Simulation summary

Compound  Symmetry  Method  Hole effective mass in the ab plane [m₀]  c-axis hole mass m_h,c [m₀]
NaAuH2  #166  r²SCAN  0.72  6.8
Cs2BaU2Se7  #139  r2SCAN+rVV10  0.87  5.0